Calculated properties

1. BAs doped with beryllium (10^19.6 cm⁻³) and sulfur (10^18.6 cm⁻³) and annealed at 700 °C following growth at 900 °C in 10^−1 bar of hydrogen with anion share 0.5: r²SCAN decimal logarithm of the hole number density per cubic centimetre 19.55, acceptor energy level 0.0464 eV, log10 of the solubility limit in cm⁻³ 14.77, supersaturation (μ − μ<sub>sat</sub>) 0.446 eV
2. CaTiBr6 [P312], (0001) surface: HSE06, with the vacuum from r²SCAN+rVV10 ionization potential from the HSE06 hybrid functional 7.68 eV, E<sub>vac</sub> − E<sub>C</sub> (HSE06) 5.08 eV
3. CuAl2-type titanium dinitride: GGA-PBE density 5.02 g cm⁻³, signed distance to the hull of all other phases (positive above) 414 meV per atom, atomisation energy per atom 6.01 eV/atom, density of states at the Fermi level 0.15 per eV per atom
4. ThNi<sub>2</sub>Sb<sub>2</sub> [P4/nmm, #129]: r²SCAN V/N 19.8 Å3/atom
5. CsBaF<sub>3</sub> [Pnma, #62]: r²SCAN+rVV10 density 4.51 g cm⁻³, signed distance to the hull of all other phases (positive above) 67 meV per atom, atomisation energy per atom 4.77 eV/atom
6. ErNi2Sn2 [P21/m]: r²SCAN density 9.20 g cm⁻³, signed distance to the hull of all other phases (positive above) 37 meV per atom, density of states at the Fermi level 0.47 per eV per atom
7. LiPaO<sub>3</sub> [I4<sub>1</sub>/amd, #141]: r²SCAN+rVV10 density 8.45 g cm⁻³, signed distance to the hull of all other phases (positive above) -34 meV per atom, atomisation energy per atom 6.85 eV/atom
8. AcPdBi<sub>2</sub> (001) surface [P4/nmm, #129]: RPBE E<sub>ads</sub>(C) from RPBE 4.08 eV, DFT-RPBE CH<sub>3</sub> adsorption energy 1.13 eV, difference in adsorption energy (C minus CH<sub>3</sub>) calculated with the RPBE functional 2.96 eV
9. Cu: the Cu(100) surface with 2 Cu and 1 Si added, structure e8940f: PBEsol E − E<sub>initial</sub> -0.15 eV
10. lutetium thiophosphate (LuPS<sub>4</sub>) [P-1, #2], (01-1) face: r²SCAN+rVV10 surface formation energy 0.25 J/m²
11. YInS<sub>2</sub> [R-3m, #166]: r²SCAN+rVV10 density 4.39 g cm⁻³, signed distance to the hull of all other phases (positive above) 65 meV per atom, atomisation energy per atom 4.91 eV/atom
12. Th<sub>2</sub>ZnP<sub>2</sub>O<sub>2</sub> [P-4m2, #115]: r²SCAN+rVV10 total magnetic moment per atom 0.00 μ_B/atom
13. potassium bromate (KBrO<sub>3</sub>) [R3m, #160]: r²SCAN computed band gap E<sub>g</sub> 4.20 eV
14. Cr3Si-type Nb<sub>3</sub>Rh (210) surface: r²SCAN+rVV10 surface formation energy 2.98 J/m²
15. Ga-doped 3C-SiC (10^19 cm⁻³) grown at 2200 °C with an anion share of 1: HSE06 defect energies with charge correction acceptor energy level 0.181 eV
16. cubic GaN with 20% cubic AlN, doped with 10^18.5 cm⁻³ Mg, grown at 700 °C with anion share 1 and 10^−2 bar of hydrogen, annealed at 600 °C: r²SCAN (remark: hydrogen from H2 or its compound with the anion, whichever gives it the lower chemical potential) 300 K Fermi level 0.130 eV